When an isolated pair of neutral V and Te atoms (lowest electronic state found, relative to the separate atoms) is calculated with scalar-relativistic PBE0 (remark: not checked against measurements), the interaction energy (0.7 Å apart) is 625.5 eV, the interaction energy (0.8 Å apart) is 391.7 eV, the interaction energy (0.9 Å apart) is 257.4 eV, the interaction energy (1 Å apart) is 171.7 eV, the interaction energy (1.1 Å apart) is 113.9 eV and the interaction energy (1.2 Å apart) is 74.25 eV.

We ran rev-vdW-DF2//r²SCAN+rVV10 on the reaction ZrH3* + F* → Zr vacancy + ZrH3F(g) at a top Zr atom (originally bonded to 6 F) on β-ZrF4(100) slab (surface area of 1.54 nm² per cell) (remark: not checked against measurements) and found that its desorption energy of the etch product is 3.09 eV.

When gaseous Sn(CH2SiMe3)Cl3⁻ (doublet, anion of: trichloro(trimethylsilylmethyl)tin) is calculated with ωB97X-D3(BJ), the largest Cl-Sn-Cl angle is 159 degrees.

When the aqueous reaction H2O + H8O7Si5 (SMILES O[Si]12O[SiH2]O[SiH](O[SiH2]O1)O[SiH2]O2) → H10O8Si5 (SMILES O[SiH2]O[SiH]1O[SiH2]O[Si](O)(O)O[SiH2]O1) (undissociated molecules at 1 mol/L in pure water, no explicit solvent) is calculated with ωB97M-V/C-PCM//B3LYP-D4 (remark: checked against only a few measurements), the Gibbs energy of reaction at 25 °C is 17.1 kJ/mol.

When an O atom (neighbours Zn at 1.92 Å (which has 4 O), Zn at 2.02 Å (4 O), Zn at 2.07 Å (4 O), In at 2.16 Å (5 O)) in In-Zn-O in the amorphous phase (In:Zn at. ratio 1:1) (no defects, quench #1, broadening = 1 eV, energy calibrated to expt. ZnO peak) is calculated with LAK with a full core hole on r²SCAN geometries (remark: such values missed their lab check; a learned potential made the glass), the onset of the O K-edge absorption (where the cross-section reaches 0.25 Mb) is 531.99 eV, the centroid of the O K-edge absorption (over 528 to 548 eV) is 538.20 eV, the peak energy of the O K-edge absorption (1st of 2 peaks) is 535.0 eV and the peak energy of the O K-edge absorption (2nd of 2 peaks) is 539.1 eV.

We ran PBEsol on a 6-atom Ta cluster adsorbed on Si(111) whose top Si atoms each carry one CH3 (lowest-energy isomer identified, without surface reaction) (remark: the same calculation in r2SCAN+rVV10 missed its lab check; rests on an intact structure that is metastable against reacting with the surface) and found that its energy to split into adsorbed clusters of 4 and 2 atoms is 7.15 eV and its energy to split into adsorbed clusters of 3 and 3 atoms is 5.99 eV.

We ran r²SCAN+rVV10 on a shorted capacitor of polar (Pca21) ZrO2 (001) between Nb(110) electrodes (8 cation planes thick, bcc Nb strained to fit the film, abrupt single-domain model, polarization counted from cubic fluorite) (remark: not checked against measurements) and found that its out-of-plane electric field in the film (negative if it opposes the polarization) is -1.7 MV/cm.

We ran HSE06 on diffusion of the F_O-V_O complex in baddeleyite (zirconium(IV) oxide) (path: the lowest for long-range travel within one plane, charge +3) (remark: the pair may not be bound; a rival form or path lies close; not checked against measurements) and found that its lowest principal value of the saddle's elastic dipole less the ground state's orientation average (positive if it expands the crystal) is -8.1 eV, its middle principal value of the saddle's elastic dipole less the ground state's orientation average (positive if it expands the crystal) is -1.6 eV and its highest principal value of the saddle's elastic dipole less the ground state's orientation average (positive if it expands the crystal) is 2.8 eV.

When H at a Σ = 11 (332)[1-10] symmetric tilt GB in body-centred cubic Mo (most stable site, solute coverage of 1 atom per 0.93 nm²) is calculated with r2SCAN, the shortest H-Mo distance from the solute is 1.98 Å, the Bader charge of the H solute is -0.48 e and the Voronoi volume of the H solute is 10.0 Å³.

We ran RPBE//rev-vdW-DF2 on the reaction SiCl3CH3* → CH3* + SiCl3* on Ru/Si-terminated CsCl-type RuSi(110) (remark: DFT didn't follow the whole path; an earlier saddle may be higher; further bonds break past the saddle) and found that its energy of the transition state relative to the gas-phase reactant is 1.77 eV.

When the reaction Hf(NMe2)4 → Hf(NMe2)3* + NMe2* (Hf(NMe2)4 = tetrakis(dimethylamido)hafnium) at a full inhibitor layer of acetic acid (bound by AcOH → C2H3O2* + ½ H2; 6.7 per nm²), less one molecule per cell, on bare (111) face of copper (1.48 nm² periodic slab, gas held at 10 Pa) is calculated with transition-state theory on optB88-vdW//r²SCAN+rVV10 (remark: not checked against measurements; the inhibitors move aside, over an unknown barrier; with estimated vibrations), the log10 of the rate constant of the reaction from the adsorbed state in s⁻¹ (250 °C) is 2.8.

We ran LAK on r²SCAN geometries on an O atom (neighbours In at 2.07 Å (which has 3 O), In at 2.09 Å (4 O), In at 2.20 Å (6 O); 2.14 Å from the defect) at an O vacancy (charge +1; the missing O was bonded to 2 In and 2 Zn; nearest metals In at 1.8 Å, Zn at 2.3 Å, Zn at 2.6 Å, In at 2.6 Å and Zn at 3.3 Å) in In-Zn-O in the amorphous phase (In:Zn at. ratio 2:1) (remark: a learned potential made the glass; it may ionize in a larger cell; this form is never the stable one in HSE06) and found that its net s spin on the atom (in its PAW sphere) is 0.008 electrons and its net p spin on the atom (in its PAW sphere) is 0.086 electrons.

We ran r2SCAN on an O atom (bonded to 2 Ga and 1 Zn; 3.41 Å from the defect) at an O vacancy holding one H (charge -1; as H on metal; the missing O was bonded to 1 In, 2 Ga and 1 Zn; nearest metals Ga at 1.8 Å, In at 2.5 Å, Ga at 2.5 Å, Zn at 2.7 Å and Zn at 2.9 Å) in low-density non-crystalline InGaZnO4 (mass density 5.53 g/cm³) (remark: not checked against measurements; a learned potential made the glass; it may ionize in a larger cell; metals trap two of the electrons, and in HSE06 such forms are almost never as stable as charge +1; includes a lasting rearrangement of the glass; without the cell's charged background, about 0.2 eV higher per unit of positive charge; with the core hole its sign may differ) and found that its initial-state O 1s binding-energy shift (relative to its element's mean in the defect-free film) is -0.62 eV and its initial-state O 1s binding-energy shift (relative to the same atom without the defect) is -0.62 eV.

When AlCl/Ru(0001) (in-plane cell area 1.02 nm²) is calculated with optB88-vdW//rev-vdW-DF2 (remark: not checked against measurements; at best metastable in rev-vdW-DF2; lies above a mixture of thinner and denser layers in rev-vdW-DF2), the mean adsorption energy per adsorbate (negative if bound) (10.8 per nm²) is -2.87 eV.

When the Cl–Sr pair (neutral atoms, isolated) (lowest-energy electronic solution found, vs. two non-interacting atoms) is calculated with scalar-relativistic r²SCAN (remark: not checked against measurements), the interaction energy (1.8 Å apart) is 2.712 eV, the interaction energy (2 Å apart) is -1.647 eV and the interaction energy (2.2 Å apart) is -3.699 eV.

We ran HSE06 on wurtzite AlN with Zn on 25% of the cation sites and W on 8.33% of the cation sites (stress-free, one quasi-random Al32Zn12W4N48 cell) (remark: not checked against measurements) and found that its lattice constant a is 3.181 Å and its lattice constant c is 5.081 Å.

We ran HSE06 ΔSCF on r²SCAN+rVV10 geometries on an O atom (bonded to Mo) of intact adsorbed MoO2Cl2 on hydroxylated monoclinic HfO2(-111), with 2.3 terminal OH and 2.3 bridging OH per nm² (coverage 0.76 per nm²) (remark: its lab check passed, but had no case like this) and found that its core-level O 1s binding energy (from the vacuum level of the adsorbate-free surface, calibrated to one measured line) is 536.07 eV and its core-level O 1s binding-energy shift (relative to the substrate's own line) is 0.87 eV.

We ran r²SCAN+rVV10 on a top In atom (originally bonded to 6 F) carrying 2 C2H5 (the surface has 2 F fewer) on InF3(01-12) facet (surface area of 1.17 nm² per cell) (remark: a state may be metastable) and found that its Bader charge of the In atom is 1.47 e, its total Bader charge of the ligands is -0.55 e, its outward displacement of the In atom is 1.57 Å, its length of the In atom's shortest bond to the surface is 2.33 Å and its number of the In atom's remaining bonds to the surface is 3.

We ran RPBE ΔSCF on r²SCAN+rVV10 geometries on a C atom (bonded to 3 H and N; one of 6 alike) of intact adsorbed HfCp(NMe2)3 on pristine NiAl(110) (adsorbed at a surface density of 1.08 × 10¹⁴ per cm²) (remark: not checked against measurements; the hole is probably overscreened in this small cell) and found that its core-level C 1s binding-energy shift (relative to C bonded to 3 H and N in gaseous HfCp(NMe2)3, after adding the adsorbate-free surface's work function) is -0.29 eV.

When anatase TiO2:La,H (1 La replacing Ti, 1 interstitial H, 8-formula-unit cell) (relaxed to zero stress, lowest-energy configuration sampled, SG P1, axes as in ideal anatase, a ≤ b) is calculated with PBEsol on r²SCAN+rVV10 geometries (remark: not checked against measurements), the mean Born effective charge of Ti along a is 6.16 e, the mean Born effective charge of Ti along b is 5.80 e, the mean Born effective charge of Ti along c is 5.41 e, the mean Born effective charge of La along a is 4.51 e, the mean Born effective charge of La along b is 3.83 e and the mean Born effective charge of La along c is 4.76 e.

When the reaction BC* → B* + C* on Al-terminated θ-CuAl2(001) is calculated with r²SCAN+rVV10//rev-vdW-DF2 (remark: not checked against measurements), the reaction energy (each species adsorbed separately) is 0.82 eV.

We ran ωB97M-V/SMD//B3LYP-D4 on the aqueous cleavage of the Si-O bond of Si(OSiH3)2(OCH3)-OSiH3 (a cluster model of SiO2) by HF with H3O⁺ (3 further explicit waters, etchant at 1 mol/L, its parts already together, associative path) (remark: this method missed its lab check) and found that its gas-phase electronic part of the Gibbs energy barrier at 25 °C is -72.0 kJ/mol, its continuum solvation part of the Gibbs energy barrier at 25 °C is 63.4 kJ/mol, its zero-point part of the Gibbs energy barrier at 25 °C is 8.6 kJ/mol, its thermal enthalpy part of the Gibbs energy barrier at 25 °C is -1.7 kJ/mol and its entropic (-TΔS) part of the Gibbs energy barrier at 25 °C is 63.5 kJ/mol.

We ran r²SCAN+rVV10 on an F atom (bonded to Si of the surface; one of 2 alike) of reacted F2 (split into 2 × F (on Si)) on H-terminated Si0.5Ge0.5(100)-(2×1) (one H per dimer atom) (adsorbed at a surface density of 0.82 × 10¹⁴ per cm²) (remark: one random arrangement of the alloy; other products may be lower) and found that its bond length F-Si (to the surface) is 1.60 Å and its height above the adsorbate-free surface's top heavy atom is 1.3 Å.

We ran B3LYP-D4/C-PCM with 12 explicit outer waters on Fe(CH4N2S)(H2O)5³⁺ (aq) (octahedral, sextet, ligand bound by 1 S; ligand, in any protonation state: thiourea) and found that its mean bond length from Fe to the ligand's S is 2.388 Å, its mean bond length from Fe to water is 2.073 Å, its number of hydrogen bonds donated to the outer waters is 12 and its number of hydrogen bonds accepted from the outer waters is 2.

When the hcp Ru(0001) / AlAu2-terminated P21/m AuAl(101) junction (from bottom to top, interface supercell of 10:2 surface cells, strain no more than 2.7%, close-packed rows 8° off those of the crystal before) is calculated with PBEsol + Landauer transport (remark: the same calculation in r2SCAN missed its lab check on sharp joins of pure metals; an idealized interface; may not be converged), the specific resistance is 2.24 fΩ m², the mean electron reflection probability (incident from the lower Ru) is 82.3 %, the mean electron reflection probability (incident from the upper AuAl) is 50.4 % and the Landauer conductance per area is 0.2968 ×10¹⁵ S/m².

When an N vacancy (charge -1; 1.5 Å into the amorphous Si3N4 from the interface at the Ga face (0001) of GaN; nearest its centre are H at 1.2 Å, Si at 1.5 Å and Si at 1.8 Å) in a stack of Si3N4 on the polar faces of GaN is calculated with PBEsol on HSE06 geometries (remark: atoms' shifts narrowly missed their lab check; one small model of the interface; a bond of the stack has broken), the initial-state Si 2p binding-energy shift caused by the defect (one atom 3.4 Å from the defect's centre) is -0.29 eV, the initial-state N 1s binding-energy shift caused by the defect (one atom 3.6 Å from the defect's centre) is -0.59 eV and the initial-state Ga 2p binding-energy shift caused by the defect (one atom 3.7 Å from the defect's centre) is -0.45 eV.

When missing O atom near the interface of amorphous SiO2 with amorphous InGaZnO4, atomistic model 2 (5.4 Å into the amorphous SiO2 from interface 1, total charge 0, reaction: Si-Si + NH3 → Si-NH2 + H-Si) is calculated with RPBE + transition-state theory with a kT/h prefactor (remark: one path at one site in one model; not checked against measurements), the log10 of the zero-point-corrected forward rate per second (at 125 °C) is -13.1, the log10 of the zero-point-corrected forward rate per second (at 400 °C) is -2.2, the log10 of the zero-point-corrected reverse rate per second (at 125 °C) is -7.3 and the log10 of the zero-point-corrected reverse rate per second (at 400 °C) is 1.2.

We ran HSE06-D3(BJ)//r²SCAN+rVV10 on the reaction SiCl4(g) → SiCl3* + Cl* (dissociative adsorption) at two neighbouring atoms of a step's edge (bare Si and bare Si) on H-covered 4H-SiC(000-1) with bilayer steps, apart from the reacting sites (A = 2.62 nm² per surface cell) (remark: not checked against measurements; a structure isn't fully relaxed; its electronic state is in doubt) and found that its adsorption energy before reaction (negative if bound) is -0.58 eV and its reaction energy (from the separated reactants to the product) is -3.54 eV.

When Si-O scission by HF(aq) + H3O⁺(aq) in Si(OH)3-OSn(OH)3 (Sn silicate cluster) (with 3 extra water molecules treated explicitly, 1 mol L⁻¹ preassembled etchant, via an associative pathway) is calculated with PBE0-D3(BJ)/SMD//B3LYP-D4 (remark: this method missed its lab check; includes the metal's uptake of water; the metal may hold too few waters; forms with a further bridge, which can be much lower, were left out), the Gibbs energy of the reactant complex relative to the separated reactants (25 °C) is -56.8 kJ/mol, the Gibbs energy of the first transition state relative to the separated reactants (Si-F forms and H transfer, 25 °C) is -7.5 kJ/mol, the Gibbs energy of the first intermediate relative to the separated reactants (adduct, 25 °C) is -22.1 kJ/mol, the Gibbs energy of the second transition state relative to the separated reactants (2 H transfers, 25 °C) is -15.8 kJ/mol, the Gibbs energy of the second intermediate relative to the separated reactants (adduct, 25 °C) is -41.1 kJ/mol and the Gibbs energy of the third transition state relative to the separated reactants (Si-O breaks, 25 °C) is -22.5 kJ/mol.

When the gas-phase dissociation B(vinyl)Cl2⁻ → BCl2⁻ + C2H3 is calculated with ωB97M-V//ωB97X-D3(BJ) (remark: not checked against measurements), the dissociation energy at 0 K is 4.29 eV.

When In substituting for one Si atom at a depth of 4.4 Å in Si-terminated C54 TiSi2(111) (a < b < c setting) is calculated with RPBE on rescaled rev-vdW-DF2 geometries (remark: the same calculation in rev-vdW-DF2 missed its lab check on pure metals; the clean surface is partly reconstructed), the substitution energy (In taken from gaseous InH3 minus 3/2 H2, Si returned to solid Si) is 0.04 eV.

When substitutional Sc on the Al sublattice at an anti-phase boundary on (111) in Al3Sc (scandium trialuminide) in Pm-3m, No. 221 (1/2[1-10] translation across the fault plane) is calculated with r²SCAN (VASP) (remark: not checked against measurements), the segregation energy (on the site nearest the fault plane, negative if bound) is -0.260 eV, the segregation energy (on the lowest site near the fault, negative if bound) is -1.380 eV and the change in the fault energy per 1% of sites (of the Al sites, estimated for a dilute random solution) is -22.5 mJ/m².